[r2SCAN+rVV10] PSbV in No. 139: mass density = 5.84 g/cc, E_hull (compound itself excluded from the hull) = 254 meV/atom, cohesive energy per atom = 4.13 eV atom⁻¹, DOS(EF) = 0.47 per eV per atom
[r2SCAN meta-GGA] K9SbTe17Ti9 in No. 156: theoretical electronic band gap = 0.00 eV
[r2SCAN meta-GGA] LiLa4MoRe2O12 in P-1, (112) surface: ionization potential = 3.61 eV
[r2SCAN meta-GGA] CaGeMn3 in No. 191: theoretical electronic band gap = 0.00 eV
[r2SCAN+rVV10] Zr2CO6 in P-1: volume per atom = 12.4 Å3/atom
[r2SCAN meta-GGA] B2TiW in No. 38: mass density = 10.27 g/cc, cohesive energy per atom = 7.08 eV atom⁻¹, DOS(EF) = 0.181 per eV per atom
[r2SCAN meta-GGA] HNi2Zn2 in No. 64: bulk modulus = 152 GPa
[r2SCAN+rVV10] NbSe4Sn in No. 156: formation enthalpy = -0.67 eV atom⁻¹